Within DFT-r2SCAN, F_O in a-InGaZnO4 (oxygen position formerly bound to gallium (1.81 Å), zinc (2.00 Å) and indium (2.10 Å)) (remark: a learned potential made the glass; not checked against measurements; one site in one model) is found to have a V_O filling energy per ½F2 (charge 0 vacant, +1 occupied, ε_F at the CBM, negative if energy is released) of -4.56 eV and a V_O filling energy per ½F2 (charge +2 vacant, +1 occupied, ε_F at the CBM, negative if energy is released) of -4.21 eV.